Formula & Space group & Case & Method & Remark & Theoretical band gap [eV] \\
\hline
monoclinic O3 Sn1 Ta1(100) slab & C2, no. 5 & film 5.2 angstroms in thickness & r2SCAN & - & 1.4 \\
monoclinic Ru5 Si1 & P2/m, no. 10 & - & LAK & - & 0.0 \\
tetragonal tungsten digermanide (WGe₂) & I4/mmm, no. 139 & (101) surface, film 15.3 angstroms in thickness & HSE06 & - & 0.0 \\
cubic Al1 Au1 Li1 Sc1(110) slab & F4̄3m, no. 216 & film 4.5 angstroms in thickness & HSE06 & doubtful: the gap is so narrow that the bands may be crossed or inverted & 0.1 \\
orthorhombic Ag2 Bi1 Mg2 Sb1 & Imma, no. 74 & - & OFR2 & - & 0.0 \\
rhombohedral Bi2 Ge1 S4 & R3̄m, no. 166 & - & optB86b-vdW & - & 0.7 \\
Na2PdZnO4 & P2/m & - & vdW-DF & - & 0.2 \\
LaGa2Al4 & Cmmm & (100) surface, 10.6 Å film & HSE06 & - & 0.0 \\
monoclinic Au5 Zn2(001) slab & C2/c, no. 15 & film 11.0 angstroms in thickness & HSE06 & - & 0.0 \\
trigonal Al3 As3 Ga1 Sb1 & P3m1, no. 156 & - & HISS & - & 1.2 \\
ScHfIrCu & F-43m & (110) surface, 9.1 Å film & PBEsol & - & 0.0 \\
monoclinic Cl1 Na1 O2 & C2/c, no. 15 & - & HSE06 & - & 4.4 \\
tetragonal Cd1 Mg2 Se5 Zn2 & I4̄m2, no. 119 & - & HISS & - & 2.8 \\
IrRh2Pt & P4/mmm & (110) surface, 5.7 Å film & HSEsol+SOC & - & 0.0 \\
tetragonal Mo5 Ta3 & I4mm, no. 107 & - & LDA & - & 0.0 \\
monoclinic O4 W1 Zn2(001) slab & C2/c, no. 15 & film 6.5 angstroms in thickness & WC & doubtful: the cells may differ in a second way, such as a distortion that only some of them made, so their differences needn't come from the stated change & 1.6 \\